With r2SCAN, we obtain for BiO₄Ru (C2/c, no. 15) a net magnetic moment of 0.0 μB per atom.